Computed values

| Crystal | Symmetry | Theory | Calculated Eg (direct) [eV] |
|---|---|---|---|
| Cd2I3 | P-3m1 | HSE | 2.92 |